When H_i near the SiO<sub>2</sub>/Al<sub>0.25</sub>Ga<sub>0.75</sub>N interface, both polar faces of Al<sub>0.25</sub>Ga<sub>0.75</sub>N (2.4 Å into the amorphous SiO2 from interface 1, the metal face, (0001), of Al0.25Ga0.75N against SiO2, bonded to 1 O at charge +1, bonded to 1 Al + 1 Si at charge -1) is calculated with TASK (remark: one site in one model; a metastable level in HSE06; the H stays a proton, with its electrons on the stack's own atoms; the same calculation in HSE06 missed its lab check), the thermodynamic charge transition level ε(+1/0) referenced to the Al<sub>0.25</sub>Ga<sub>0.75</sub>N valence band maximum is 3.51 eV.